We ran PBEsol on HSE06 geometries on the $\mathrm{F_{i}}$-$\mathrm{Fe_{Ga}}$ associate in hexagonal gallium mononitride (charge -1, spin 5/2, about Cs symmetry, nucleus: Fe with 1 F at 1.95 Å and 4 N at 1.98 to 2.06 Å, part of the defect and with the most spin) (remark: transition-metal guests' couplings missed their lab check; the orbital term is left out, and may be large) and found that its isotropic hyperfine constant a of iron-57 is -12.6 MHz and its anisotropic ⁵⁷Fe hyperfine coupling constant b (A∥ = a + 2b) is 0.16 MHz. When Fe on Ga's site next to Li on Ga's site in β-Ga2O3 in C2/m (charge +1, spin 3, on the Ga site with 4 O at a mean 1.84 Å and the Ga site with 6 O at a mean 2.00 Å, about C1 symmetry, nucleus: Fe with 6 O at 1.71 to 2.13 Å, part of the defect and with the most spin) is calculated with DD-PBE0 on HSE06 geometries (remark: transition-metal guests' couplings missed their lab check; the orbital term is left out, and may be large), the isotropic hyperfine constant a of iron-57 is -12.7 MHz and the anisotropic ⁵⁷Fe hyperfine coupling constant b (A∥ = a + 2b) is -2.69 MHz.